Task: estimate the CCSD(T)//ωB97X-D3(BJ) result for the gas-phase ion-pair formation e⁻ + LaHCl2 → LaCl2⁺ + H⁻ + e⁻ (remark: not checked against measurements).
Answer: thermochemical threshold at 0 K 8.12 eV

Q: What does DFT (r2SCAN) give for an In atom (bonded to 5 O; to 6 O without the defect; 2.90 Å from the defect) at interstitial H (charge -1; as H on metal; nearest metals In at 1.8 Å, In at 2.1 Å, In at 2.9 Å, In at 2.9 Å and In at 3.2 Å) in amorphous mixed oxide of indium, gallium and zinc in the atomic proportions 10:1:1 (remark: such values missed their lab check, which had only other elements; a learned potential made the glass; usually not the lowest form at this charge)?
A: The ¹¹⁵In quadrupolar coupling constant C_Q is -297 MHz and the electric field gradient asymmetry parameter is 0.78.

Task: estimate the scalar-relativistic CCSD(T) result for a neutral Cs atom interacting with a neutral Re atom in vacuum (lowest-energy state found, zero impact parameter, as a function of c.m. collision energy) (remark: not checked against measurements; lacks spin-orbit coupling, which matters here).
Answer: closest-approach distance at 1 eV 2.520 Å, closest-approach distance at 30 eV 1.585 Å and closest-approach distance at 100 eV 1.287 Å

Task: estimate the harmonic transition-state theory on r²SCAN+rVV10//rev-vdW-DF2 result for Al(CH2CHCH2)(CH3)* dissociation into Al(CH3)* and CH2CHCH2* on the Al/Ir-terminated IrAl(110) surface (remark: the same calculation in rev-vdW-DF2 missed its lab check on barriers).
Answer: log10 k_fwd (s⁻¹) at 200 °C 10.4, log10 k_fwd (s⁻¹) at 300 °C 10.8, log10 k_fwd (s⁻¹) at 400 °C 11.1 and base-10 logarithm of the per-site reverse rate constant in s⁻¹ at 300 °C and unit coverages 5.2

Q: What does HSE06//r²SCAN+rVV10 give for the reaction OH(surface) + 1/2 F2(g) → F(surface) + 1/2 O2(g) + 1/2 H2(g) on hydroxylated anatase TiO2(001) surface bearing 4.7 terminal OH/nm², after 3.1 OH/nm² were substituted by F (1.28 nm² surface cell) (remark: not checked against measurements; a rebuilt layer, which a real surface needn't reach)?
A: The mean differential reaction energy over the range from zero to this coverage is -0.71 eV.

Task: estimate the hybrid DFT (HSE06) result for V_O + 1H defect complex in a-InGaZnO4 (3 K/ps quench) (Fermi energy set to the CBM, with respect to ½O2 and ½H2) (remark: a learned potential made the glass; not checked against measurements; some of its traps are shallow in r2SCAN, and may ionise in a larger cell).
Answer: SD of E_form over sites (charge state -1) 0.48 eV

Task: estimate the hybrid DFT (HSE06) result for carbon substituting for oxygen (CO) in β-gallia (threefold-coordinated O site with two tetrahedral Ga neighbors, neutral charge state, C relaxed off-center).
Answer: on-site IFC of C (softest axis) 17.9 eV/Å², on-site force constant of C along the intermediate principal axis 25.4 eV/Å² and largest eigenvalue of the on-site force-constant matrix of C 27.3 eV/Å²

Task: estimate the DFT (r2SCAN) result for Zr-substituted β-Ga2O3 (C2/m, Zr on Ga sites, Zr/(Zr+Ga) = 8.33 at.%, 3.2×10²¹ cm⁻³) (uncharged dopants in a regular array, each next to 6 oxygen atoms, r2SCAN lattice as before doping, SOC ignored) (remark: the same calculation in HSE06 missed its lab check).
Answer: computed Eg(doped) − Eg(undoped), taken between host-like band edges 0.269 eV

Q: What does B2GP-PLYP-D3(BJ)//ωB97X-D3(BJ) give for the gas-phase dissociative electron attachment e⁻ + Mo(CO)3(PMe3) → Mo(CO)2(PMe3)⁻ + CO (remark: not checked against measurements)?
A: The thermochemical threshold at 0 K is 1.05 eV.

Q: What does r²SCAN molecular dynamics give for the recoil ejection of GeCl from the surface of (2×1)-reconstructed germanium (100) surface with one chlorine atom bonded to each dimer atom (6.496 eV center-of-mass recoil of GeCl along the outward normal, with its Ge atom 2.03 Å below the highest atom and 3 Ge-Ge bonds to the substrate, cell area 1.28 nm², T = 0 K, one trajectory)?
A: The sphere-integrated magnetic moment on the GeCl fragment after 168.67 fs is 0.00 Bohr magnetons and the sphere-integrated magnetic moment on the GeCl fragment after 213.33 fs is 0.25 Bohr magnetons.

Q: What does transition-state theory on rev-vdW-DF2//r²SCAN+rVV10 give for MoO2Cl2 adsorbed on a full inhibitor layer of bis(dimethylamino)dimethylsilane (bound by SiMe2(NMe2)2 → SiC4H12N* + C2H6N*; 1.3 per nm²), less one molecule per cell, on bare W(110) (1.48 nm² cell) (remark: not checked against measurements; with estimated vibrations)?
A: The Arrhenius activation energy for molecular desorption (400 °C) is 3.88 eV, the log10 of the rate coefficient for molecular desorption in s⁻¹ at 250 °C is -19.4, the log10 of the rate coefficient for molecular desorption in s⁻¹ at 400 °C is -11.0 and the log10 of the rate coefficient for molecular desorption in s⁻¹ at 550 °C is -5.8.

Task: estimate the rev-vdW-DF2 result for ring-C6 adsorbed on Si-terminated PtSi(011) (axes b < a < c) (ring-C6: a ring of bare carbon atoms).
Answer: net charge of the adsorbed species by Bader analysis -2.12 e, work function shift on adsorption at 1 adsorbate per 1.58 nm² -0.01 eV and upper end of the adsorbate's harmonic vibrational spectrum 1788 1/cm